## ordered Si0.5Sn0.5 (P3m1, No. 156)
PET-OMAD-S (machine-learned potential) results
mean atomic volume: 26.9 A^3/atom

## CoNiAl2 (P4/mmm, No. 123), at a pressure of 6 GPa
rSCAN results
mean atomic volume: 11.1 A^3/atom

## BeSnCTe (I212121, No. 24)
PBEsol results
mean atomic volume: 19.0 A^3/atom

## spinel ZnCrFeO4 (Imma, No. 74)
PBE+U results
mean atomic volume: 11.0 A^3/atom

## BaPtO2 (R-3m)
PBEsol results
mean atomic volume: 22.5 A^3/atom

## hexagonal Laves phase YRu2
SevenNet-0 (machine-learned potential) results
mean atomic volume: 18.0 A^3/atom

## InGaAlP3 (P3m1)
PET-OMAD-S (machine-learned potential) results
mean atomic volume: 21.9 A^3/atom

## ZrWNbC3 (P3m1)
PET-OMAD-S (machine-learned potential) results
mean atomic volume: 11.2 A^3/atom